rev-vdW-DF2//r2SCAN+rVV10 run on bare Ir(100) following nitrogen adsorption, 13.6 × 10¹⁴ cm⁻² N added, reaction 1/2 N2(g) → N(surface), surface unit cell of 1.18 nm² (remark: r2SCAN+rVV10 missed its lab check; a rebuilt layer, which a real surface needn't reach) finished: mean energy of reaction for building up this coverage from zero = 0.37 eV, coverage-averaged reaction energy, 10.2 nm⁻² → this coverage = 1.12 eV
PBEsol run on α-cristobalite SiO2(101) with 4.9 single silanols per nm², band of the bend of OH bonded to Si (mixed with the Si-O stretch of OH bonded to Si; motion of the slab's own bonds; 2 modes per cell) at the reacting site before the step O-H* + HfBr4 → O-HfBr3* + HBr, 1.6 nm² cell (remark: not checked against measurements; rough, from few k-points) finished: absolute IR intensity A per cell (E ∥ surface, both directions summed) = 210 km/mol
HSE06 on r2SCAN geometries run on non-crystalline In-Ga oxide of metal composition In:Ga = 1:2, O atom (bonded to 2 In and 1 Ga; 2.89 Å from the defect) at interstitial H (charge -1; as H on metal; nearest metals Ga at 1.7 Å, In at 1.9 Å, Ga at 3.1 Å, Ga at 3.2 Å and In at 3.2 Å) (remark: such values missed their lab check; a learned potential made the glass; usually not the lowest form at this charge; includes a lasting rearrangement of the glass) finished: ¹⁷O quadrupolar coupling constant C_Q = 3.99 MHz
r2SCAN-D4//ωB97X-D3(BJ) run on protolytic elimination of HF from NbF5 + PH3 to form Nb(PH2)F4 in the gas phase (remark: the same calculation in ωB97M-V missed its lab check on transition metals' reaction enthalpies) finished: 298 K reaction enthalpy = 123.9 kJ/mol
r2SCAN run on hexagonal Re (P6_3/mmc), Os solute atom at an Re lattice site near the I2 SF on (0001) (remark: not checked against measurements) finished: E_seg at the site nearest the fault plane, negative for binding = 0.194 eV, segregation energy at the lowest-energy site near the fault (negative = bound) = -0.007 eV
DD-r2SCAN run on CuAu-I ordered InGaAs2 (P-4m2), Te on As's site next to a vacancy of In, an ordered alloy, in its lowest form at each charge (remark: the spin is unsure; not checked against measurements) finished: minimum principal component of the elastic dipole tensor for q = 0 (positive = expansive) = -7.4 eV, intermediate eigenvalue of the elastic dipole tensor in charge state 0 (positive for lattice expansion) = -5.9 eV, elastic dipole tensor, max. principal value (q = 0, > 0 for expansion) = -0.4 eV
r2SCAN on PBEsol geometries run on cubic ScAl3 (Pm-3m), randomly distributed Mg_Al substitutional defects, 5.8 defects per 100 lattice sites, i.e. 8% of the Al sublattice finished: approximate relative contribution of scandium to the PDOS at EF = 73 %, approximate relative contribution of aluminum to the PDOS at EF = 26 %, approximate relative contribution of magnesium to the PDOS at EF = 2 %
PBEsol on HSE06 geometries run on m-HfO2, barium–barium defect pair (Ba_Hf–Ba_Hf), charge -1, spin 1/2, about C1 symmetry, nucleus: Hf with 7 O at 2.03 to 2.23 Å, 6.57 Å from the atom with the most spin (remark: this charge is never the stable one) finished: spin density integrated over the atom's Voronoi cell = 0.001 electrons
r2SCAN run on NiAl (Pm-3m), in shear on (110) along [1-10], other stresses relaxed finished: interatomic distance of the Ni-Ni neighbours stretched most by the load at 0% strain in shear = 2.860 Å, interatomic distance of the Ni-Ni neighbours stretched most by the load at 1.4% strain in shear = 2.881 Å, interatomic distance of the Ni-Ni neighbours stretched most by the load at 3.5% strain in shear = 2.915 Å, interatomic distance of the Ni-Ni neighbours stretched most by the load at 7% strain in shear = 2.976 Å, interatomic distance of the Ni-Ni neighbours stretched most by the load at 10.5% strain in shear = 3.041 Å, interatomic distance of the Ni-Ni neighbours stretched most by the load at 14% strain in shear = 3.109 Å
transition-state theory with Eckart tunneling on PW6B95-D3(BJ)//ωB97X-D3(BJ) run on insertion channel of the gas-phase SiF2 + Ti(CH3)Cl3 reaction leading to Ti(SiF2CH3)Cl3 (remark: the same calculation in ωB97M-V missed its lab check on rates; may be far slower at low pressure) finished: common logarithm of the high-pressure limiting rate coefficient in cm³ molecule⁻¹ s⁻¹ at 100 °C = -14.9, common logarithm of the high-pressure limiting rate coefficient in cm³ molecule⁻¹ s⁻¹ at 200 °C = -14.8, common logarithm of the high-pressure limiting rate coefficient in cm³ molecule⁻¹ s⁻¹ at 300 °C = -14.7, common logarithm of the high-pressure limiting rate coefficient in cm³ molecule⁻¹ s⁻¹ at 400 °C = -14.6
HSE06 run on Mg-substituted wurtzite ZnS (25% cation-site substitution), zero pressure, one Zn36Mg12S48 SQS, single-domain state (remark: not checked against measurements) finished: C11 = 112 GPa, C12 = 54 GPa, C13 = 44 GPa, C33 = 126 GPa, C44 = 26 GPa
RPBE//rev-vdW-DF2 run on dissociation of adsorbed CH3CH2I into adsorbed C2H5 and I on F-precovered Mo(110) (10.7 F atoms per nm²), 1.12 nm² surface supercell (remark: the layer has a lower arrangement that the search missed; the layer rearranges into a higher form than its reference, and a lower one may exist; further bonds break past the saddle) finished: forward activation barrier from the adsorbed reactant = 0.37 eV, change in transition-state energy from the clean surface, with both energies relative to the gas = 0.55 eV
r2SCAN with HSE06 band edges run on hexagonal La2O3, cobalt at an interstitial site (remark: a lower state may be missing; less sure for a partly filled d or f shell; r2SCAN misplaces the host's 4f levels; an unsure finite-size correction; the carriers may be the host's own; a charge may not be stable; the host's gap may be too narrow) finished: (5+/4+) level relative to the valence band maximum = 0.36 eV, (5+/4+) level's depth below the conduction band minimum = 4.93 eV
optB86b-vdW on r2SCAN geometries run on TaSi2 (P6222), Y on Si's site, rich limits set by the pure elements or spontaneous vacancies, ignoring other compounds (remark: not checked against measurements) finished: Y impurity formation energy in the Ta-rich limit, referenced to bulk Y = 2.13 eV, Y impurity formation energy in the Si-rich limit, referenced to bulk Y = 2.81 eV
HISS run on fluorine-on-oxygen substitutional defect in InGaZnO4 (amorphous), O site originally coordinated by Zn (1.96 Å) and two In (2.03 and 2.08 Å) (remark: a learned potential made the glass; not checked against measurements; one site in one model; one of its charges may have a lower form; the ion has left its site, so it's more like an interstitial near a neutral vacancy; includes a lasting rearrangement of the glass) finished: (+/-) level's depth below the conduction band minimum = 0.22 eV
r2SCAN on HSE06 geometries run on C (Fd-3m), Hf on C's site, charge -1, spin 1/2, about D2d symmetry, nucleus: C with 4 C at 1.53 to 1.55 Å, 4.38 Å from the atom with the most spin, mean of 8 alike (remark: in a test radical the isotropic part was over 25% off the all-electron value) finished: ¹³C Fermi contact term a = 8.39 MHz, dipolar part of the ¹³C hyperfine interaction, (A∥ − A_iso)/2 = 0.35 MHz
r2SCAN-D4//ωB97X-D3(BJ) run on gaseous Ge(NH2)(dmamp), name: amido(1-dimethylamino-2-methyl-2-propoxo)germanium (remark: not checked against measurements; the ion is at best metastable; a dipole-bound anion wouldn't show in this basis) finished: electron affinity (adiabatic, anion rearranged) = -0.20 eV
DD-r2SCAN run on rutile SnO2 (P4_2/mnm), substitutional technetium on the tin site, minimum-energy configuration at every charge state (remark: not checked against measurements) finished: (+/0) level relative to the valence band maximum = 1.85 eV, ∂(ε(+1/0) − E_VBM)/∂P = 14 meV/GPa, pressure derivative of the (+1/0) level depth below the conduction-band minimum = 40 meV/GPa
optB86b-vdW on r2SCAN geometries run on cubic Mo3Si (Pm-3n), substitutional indium on the molybdenum site, chemical potentials bounded by the elemental phases or spontaneous vacancy formation, competing compounds not considered (remark: not checked against measurements) finished: In impurity formation energy in the Mo-rich limit, referenced to bulk In = 3.28 eV, In impurity formation energy in the Si-rich limit, referenced to bulk In = 2.87 eV
r2SCAN+rVV10 run on non-polar orthorhombic (Pbcn) Hf0.5Zr0.5O2 with Sc on 6.25% of the cation sites and H on 3.12% of the anion sites, stress-free, one quasi-random Hf15Zr15Sc2O62H2 cell (remark: not checked against measurements) finished: ΔE relative to the polar Pca2_1 phase = 101.8 meV per formula unit
r2SCAN+rVV10 on rescaled PBEsol geometries run on Co (P63/mmc), (0001) surface, unreconstructed (remark: not checked against measurements) finished: surface energy = 2.53 J m⁻²; vs measured: Co (Fm-3m): mean surface energy 1.95 J/m² (solid at melting point)
LAK on r2SCAN geometries run on amorphous Ga2O3 (a-Ga2O3), Ga atom (bonded to 5 O at 1.86 to 2.04 Å), melt-quench model no. 5, without defects (remark: such values missed their lab check; a learned potential made the glass) finished: ⁷¹Ga NMR quadrupolar coupling parameter C_Q = -13.2 MHz
HSE06 run on V_As near the In0.5Ga0.5As/InP(001) interface, with the In0.5Ga0.5As pseudomorphic, 6.6 Å into the In0.5Ga0.5As from interface 1, at a site bonded to 2 Ga + 2 In, Fermi level at the VBM of In0.5Ga0.5As, against grey As (remark: one site in one model; not converged with the cell's size; not checked against measurements) finished: formation energy of the -1 charge state = 3.59 eV
ωB97X-D3(BJ) run on HfH3(CH3O) + SiH4 → HfH4 + SiH3OCH3 (gas-phase ligand exchange) finished: newly formed Hf–H bond distance in product 1 = 1.85 Å, Mayer bond index for the Hf-H bond formed in the first product = 0.96, Hirshfeld charge of Hf in the first product = 0.76 e, length of the newly formed Si–O bond in the second product = 1.65 Å, Mayer bond order of the new Si-O bond in the second product = 1.13, q_Hirshfeld(Si) in product 2 = 0.38 e